First-principles data

Compound	System	Theory	Remark	Adlayer formation energy per adsorbate at 20.6/nm², with gaseous PH<sub>3</sub> and H<sub>2</sub> as reference states [eV]
atomic P adlayer on Rh(211)	1.07 nm² surface supercell	rev-vdW-DF2	the surface itself rearranges; at best metastable in rev-vdW-DF2; may be far too high, as forms that rebuild the surface were set aside	-0.90